BaGeSb (P-6m2) (on the lattice of BaGeAs) was studied in r²SCAN-L (remark: doubtful), where its mean Fermi velocity equals 6.570 10⁵ m/s.